Simulation summary

RPBE on rescaled r2SCAN geometries run on Nb1 Si2 in P6₂22, no. 180, unsupported (10-11) film with a thickness of 0.78 nm, made, 20 atomic layers, symmetric Si termination, as-cut d12 = 0.67 Å to the subsurface Si layer, T = 300 K, I ∥ [1-210] (remark: not checked against measurements; partly reconstructed from the ideal cut) finished: Sharvin conductance per width GSh/W at a Fermi-level offset of -0.2 eV = 2.10 G₀/nm, Sharvin conductance per width GSh/W at a Fermi-level offset of -0.1 eV = 1.49 G₀/nm, Sharvin conductance per width GSh/W at a Fermi-level offset of +0.1 eV = 1.64 G₀/nm, Sharvin conductance per width GSh/W at a Fermi-level offset of +0.2 eV = 1.28 G₀/nm
r2SCAN run on CdTe (space group F-43m) doped with 9.0×10²⁰ cm⁻³ Na occupying 6.25% of the Cd sublattice, periodic neutral dopants, pristine r2SCAN+rVV10 cell (remark: not checked against measurements) finished: average relative lattice constant change expected on relaxing the supercell = 0.184 %, dopant lattice expansion coefficient β = (Δa/a)/N = 2.04 Å^3, calculated strain-only band gap change ΔEg on doping = -0.018 eV
HSE06 run on beta-Ga₂O₃, Zr-on-Ga substitution adjacent to an O-site vacancy, mean bond lengths 2.00 Å to the 6 O neighbours of the Ga site and 1.87 Å to the 3 Ga neighbours of the O site, net magnetization 1 μB at charge +2 and 0 μB at charge +1, metastable configuration of charge +2 (remark: one charge is never the lowest (negative U); the pair isn't bound at some charges; such values missed their lab check) finished: emission bandwidth at 0 K for electron capture by a center of charge +2 = 0.53 eV
PW6B95-D3(BJ)//ωB97X-D3(BJ) run on vapor-phase GeH₂ insertion into a bond of WO₂Cl₂ producing WO₂(GeH₂Cl)Cl (remark: the same calculation in ωB97M-V missed its lab check on transition metals' reaction enthalpies) finished: enthalpy of reaction at 298 K = -124.9 kJ/mol
PBEsol ΔSCF on r2SCAN+rVV10 geometries run on clean Mo(110) surface, C atom (bonded to 2 C and Co, and to Mo of the surface) of intact adsorbed dicobalt hexacarbonyl tert-butylacetylene, θ = 0.65 nm⁻² (remark: not checked against measurements; partly dissociated, with a bond stretched by over 18%) finished: core-level C 1s binding-energy shift (relative to C bonded to 2 C and 2 Co in gaseous CCTBA, after adding the adsorbate-free surface's work function) = -2.17 eV
r2SCAN run on As1 Ga1 in F-43m, no. 216, P_As at the Ga core of the perfect 60° dislocation, Burgers vector 1/2⟨110⟩, line along ⟨110⟩, glide plane (111), core structure: glide set, with a 5/7 ring and a single period, one defect per 16.0 Å of line finished: nearest-neighbor distance of P at the dislocation core, charge state 0 = 2.33 Å, Loewdin partial charge of the phosphorus atom at the dislocation core, for overall defect charge 0 = -0.09 e, distance r from the core center, most stable site, charge state 0 = 3.3 Å, ΔV/V (Voronoi) of its most favorable site in the clean core (q = 0) = -5.9 %
r2SCAN+rVV10 run on SnS-type single-layer PbSnSeTe (top sublayer Sn + Te, bottom sublayer Pb + Se), relaxed from a polar initial structure (remark: not checked against measurements) finished: VBM vs. top-side vacuum level at fractional position 0.83 along Γ–X, counted from Γ = -4.335 eV, conduction band minimum relative to the vacuum above (at 0.11 of the way from X to S) = -3.493 eV
r2SCAN molecular dynamics run on bare tetragonal SrTiO3(001), TiO2-ended, recoil ejection of Sr from the surface, Sr atom 1.85 Å below the topmost atom, with 12 Sr-O bonds to the surface, recoil along the outward surface normal, 1.21 nm² cell, 0 K (remark: not checked against measurements; it probably has to squeeze past another atom) finished: critical recoil energy = 21.2 eV, recoil threshold in units of the frozen-atom removal energy = 1.94
G0W0@ωB97X-D3(BJ)//ωB97X-D3(BJ) run on gaseous Hf(NEtMe)4, name: tetrakis(ethylmethylamido)hafnium (TEMAH) (remark: not checked against measurements) finished: binding energy of occupied level 19 counted down from the HOMO, degenerate levels counted once = 23.6 eV, binding energy of occupied level 20 counted down from the HOMO, degenerate levels counted once = 26.7 eV, binding energy of occupied level 21 counted down from the HOMO, degenerate levels counted once = 39.1 eV
r2SCAN+rVV10 run on wurtzite ZnO with Be on 25% of the cation sites, (0001) film at -1% biaxial strain, one quasi-random Zn36Be12O48 cell, lowest unconstrained path found for polarization reversal in 48 formula units finished: V‡ per cation site = 21.10 Å^3, c/a ratio at the transition state = 1.704, calculated Eg (at the transition state) = 2.06 eV
RPBE//rev-vdW-DF2 run on IrF₆ adsorbed on silicon-terminated IrSi(011) (lattice axes b < a < c) with a precoverage of 10.2 H per nm², in-plane cell area 1.57 nm² (remark: the same calculation in rev-vdW-DF2 missed its lab check on clean surfaces) finished: adsorption energy, with more negative values meaning stronger binding = -2.83 eV
r2SCAN run on Ru in place of Al at the coincident-lattice interface between the Al-terminated (001) face of θ-CuAl₂ and the Ta-terminated (0001) face of WC-type TaN, solute substitution for Al at a distance of 1.1 Å from the interface plane, one solute per 1.08 nm², 3:15 surface-cell coincidence, 15° rotation, strain on TaN 0.1% and -3.7% (remark: not checked against measurements; an idealized interface, with no sites tried inside the TaN) finished: E_seg relative to a substitutional site in bulk CuAl₂ (negative if bound) = -0.59 eV
r2SCAN+rVV10 run on CoCp(CO)2 adsorbed on fluorinated bixbyite Y2O3(111), with 3.1 bridging F per nm², coverage 0.52 per nm², intact finished: distortion energy of the surface on adsorption = 1.29 eV, adsorbate distortion energy = 1.84 eV, E_int between the deformed adsorbate and surface = -4.41 eV, ΔEc,nl on adsorption (nonlocal dispersion term) = -0.53 eV
optB88-vdW//rev-vdW-DF2 run on the reaction Ir(MeCp)(cod)* + O* → Ir(cyclo[C(CH2)CHCHCHCH])(cod)* + OH* on Ir(111) precovered with 5.0 O per nm², 1.61 nm² cell, cod: 1,5-cyclooctadiene (remark: the same calculation in rev-vdW-DF2 missed its lab check on clean surfaces' barriers; the clean surface's cell may differ in width) finished: change in apparent activation energy relative to the clean surface, both measured from the gas phase = 0.29 eV
r2SCAN on r2SCAN+rVV10 geometries run on (0001)-oriented β-Si₃N₄ with surface concentrations of 6.0 × 10¹⁴ NH₂/cm² and 6.0 × 10¹⁴ NH/cm², N atom (in H5N2Si; bonded to H, N and Si; accepting an H bond from N) of the adsorbed product of the step N-SiH2Cl* + N2H4 → N-SiH2(NHNH2)* + HCl (earlier: SiH2Cl2 binds at N-H and loses Cl as HCl), θ = 0.67 nm⁻² (remark: the product may have lower forms) finished: ground-state QTAIM charge of N = -1.20 e, final-state Bader charge of N, including the core-hole charge = -1.06 e, adsorbate Bader electron gain in the core-hole state (overstates charge transfer) = 0.14
PBE0-D3(BJ)//ωB97X-D3(BJ) run on gas-phase protolysis TaH(NH2)2Cp2 + NH3 → Ta(NH2)3Cp2 + H2 (remark: the same calculation in ωB97M-V missed its lab check on activation energies) finished: enthalpic barrier at 298 K from infinitely separated reactants along the singlet reaction path = 83.0 kJ/mol
HSE06 run on ordered In₀.₂₅Al₀.₇₅As in P-43m, no. 215, Hf-on-Al substitution, atomically ordered alloy finished: nearest-neighbour Hf–As distance, charge state +1 = 2.60 Å, Hf off-site displacement, q = +1 = 0.02 Å, nearest-neighbour Hf–As distance, charge state 0 = 2.61 Å, Hf off-site displacement, q = 0 = 0.01 Å
HSE06 run on monoclinic ZrO₂ in P2₁/c, no. 14, Ga-on-Zr substitution adjacent to a Ti-on-Zr substitution, charge 0, spin 1/2, about C1 symmetry, nucleus: O with 1 Ga at 1.92 Å, 1 Ti at 2.02 Å and 1 Zr at 2.13 Å, 2.49 Å from the atom with the most spin (remark: a lower, rearranged state exists) finished: isotropic part of the ¹⁷O hyperfine tensor = -14.8 MHz, anisotropic ¹⁷O hyperfine coupling constant b (A∥ = a + 2b) = -10.0 MHz, ¹⁷O CQ = 4.07 MHz, η_EFG = 0.48, ∫(ρ↑ − ρ↓) dV over the atom's Voronoi cell = 0.058 electrons, Ns↑ − Ns↓ in the atom's PAW sphere = 0.002 electrons
RPBE run on Al3 Sc1 in Pm-3m, no. 221, L1₂ structure, shear on (110) along [001], all other stresses relaxed (remark: not checked against measurements; in r2SCAN an instability sets in before the peak) finished: engineering shear strain γm corresponding to the stress maximum = 35 %
collision theory for hard spheres 5 Å across run on bimolecular gas-phase exchange SnCl₂ + AlI₃ → SnClI + AlClI₂ (remark: not checked against measurements; no saddle was found, and the real rate may be far lower) finished: log10 of an upper limit on the rate constant (cm³ molecule⁻¹ s⁻¹) at 100 °C in the high-pressure limit = -9.7, log10 of an upper limit on the rate constant (cm³ molecule⁻¹ s⁻¹) at 200 °C in the high-pressure limit = -9.7, log10 of an upper limit on the rate constant (cm³ molecule⁻¹ s⁻¹) at 300 °C in the high-pressure limit = -9.6, log10 of an upper limit on the rate constant (cm³ molecule⁻¹ s⁻¹) at 400 °C in the high-pressure limit = -9.6
r2SCAN-D4 on a saddle from the learned potential OrbMol-v2 run on gas-phase protolysis Ni(EtCp)2 + HCl → Ni(EtCp)Cl + EtCpH, EtCpH: 1-ethylcyclopentadiene (remark: not checked against measurements; DFT didn't confirm this saddle) finished: electronic energy of the transition state with respect to the separated reactants, triplet pathway = 27.5 kJ/mol
LAK on r2SCAN geometries run on ZnO:P (P63mc, [P] = 1.2×10²¹ cm⁻³, 2.78% of Zn sites), periodic array of neutral dopants, undoped r2SCAN lattice, site symmetry m, no SOC (remark: not checked against measurements; another form is close in energy, and other methods may prefer it) finished: energy of the lowest split conduction-band-edge level in the doped crystal relative to the undoped edge = -1.165 eV, spectral weight of the lowest level of the split conduction band edge = 16 %, doping-induced shift of the second-lowest level of the split conduction band edge = 0.254 eV, spectral weight of the second-lowest level of the split conduction band edge = 76 %
ωB97X-D3(BJ) run on reactant complex of the gas-phase protolysis NiCp2 + PH3 → Ni(PH2)Cp + CpH, multiplicity = 3 finished: H-C bond distance (bond that forms during the reaction) = 3.28 Å, H-C Mayer bond order (bond formed by the reaction) = 0.00
optB88-vdW//rev-vdW-DF2 run on SiH3SiH2SiH2 adsorbed on Si-terminated PtSi(011) (axes b < a < c) precovered with 3.8 CH3 per nm², in-plane cell area 1.58 nm² (remark: the same calculation in rev-vdW-DF2 missed its lab check on clean surfaces) finished: formation energy with SiH₄(g) and H₂(g) as reference states = -1.13 eV, coverage-induced change in adsorption energy from the clean surface (positive if weaker) = -0.05 eV
RPBE on r2SCAN geometries run on Ru1 Si1 in Pm-3m, no. 221, vacancy-mediated Ca diffusion, substituting for Si, as a complex with a vacant Si site (remark: the same calculation in r2SCAN missed its lab check; may not be converged with the cell's size) finished: activation energy for diffusion with a frozen-in vacancy concentration = 2.32 eV
LAK on r2SCAN geometries run on amorphous indium zinc oxide with an atomic In:Zn ratio of 5:1, O atom (neighbours In at 2.08 Å (which has 6 O), In at 2.10 Å (5 O), In at 2.14 Å (6 O); 2.75 Å from the defect) at interstitial H (charge -1; as H on metal; nearest metals In at 1.9 Å, In at 2.0 Å, Zn at 2.7 Å, In at 3.2 Å and In at 3.4 Å) (remark: such values missed their lab check; a learned potential made the glass; usually not the lowest form at this charge) finished: electric quadrupole coupling constant C_Q of the O-17 nucleus = 3.54 MHz, quadrupolar asymmetry = 0.21
r2SCAN run on PdSi in Pnma, added Si atom, having taken the site of one Pd, which it pushed off finished: ΔV_rel, 192-site supercell = 21.2 Å^3, distance from the point-defect atom to the closest silicon atom = 2.32 Å, Bader charge of the Si defect atom = 0.27 e
r2SCAN run on a-In–Ga–Zn–O with cation ratio In:Ga:Zn = 3:2:1, O atom (bonded to 2 In, 1 Ga and 1 Zn; 3.27 Å from the defect) at an O vacancy holding two H (charge +2; as one H on metal and a hydroxyl; the missing O was bonded to 2 In and 2 Ga; nearest metals Ga at 1.7 Å, In at 2.3 Å, In at 2.4 Å, Ga at 2.6 Å and In at 3.5 Å) (remark: such values missed their lab check; a learned potential made the glass; the sign means little, as η is near 1) finished: electric quadrupole coupling constant C_Q of the O-17 nucleus = 2.18 MHz, quadrupolar asymmetry = 0.90
r2SCAN+rVV10 run on vacuum-separated Hf₀.₅Zr₀.₅O₂ (100) slab containing 8 cation planes and constructed from the tetragonal structure (space group P42/nmc), indexing cell: 3.6 × 3.6 × 5.2 Å, cation order: alternating Hf/Zr planes, H₂O coverage: 5 per 37 Å² cell on each face (remark: not checked against measurements; it may have no barrier to the lower form; some molecules are loosely bound and turn easily; sensitive to the arrangement of H; only metastable; the k-mesh can miss a band edge) finished: EA (bulk band edge, mean of both faces) = 1.20 eV
rev-vdW-DF2//r2SCAN+rVV10 run on initially clean rutile GeO₂(110) with 8.4 adsorbed HCl molecules per nm², surface area of 1.07 nm² per cell (remark: sensitive to the slab's thickness) finished: vacuum-level shift ΔE_vac from the unmodified surface, with the slab-interior potential as reference = 0.30 eV
a mean-field microkinetic model on rev-vdW-DF2 (worse than guessing on published processes) run on thermal (non-plasma) ALD process for ZrAl₃ on Al-terminated D0_23 ZrAl₃(110) with sequential ZrBr₄ and Al(CH₃)₃ exposures, doses: 10 Pa for 2 s then 100 Pa for 10 s, with 5 s purges (remark: this model missed its lab check; saturation is unsure, as dense layers rebuild the surface; no growth of ZrAl3, with solid ZrC favoured; that may be false, as this functional puts deposition too far uphill; not yet steady) finished: net Al deposition per ALD cycle at 100 °C = -0.018 atoms/nm², net Zr deposition per ALD cycle at 100 °C = 0.037 atoms/nm²
ωB97X-D3(BJ) run on the product complex of the gas-phase ligand exchange Mo(CH2CHCH2)4 + Si2H6 → MoH(CH2CHCH2)3 + CH2CHCH2SiH2SiH3, singlet finished: Si-C bond distance (bond that forms during the reaction) = 1.90 Å, Si-C Mayer bond order (bond formed by the reaction) = 1.03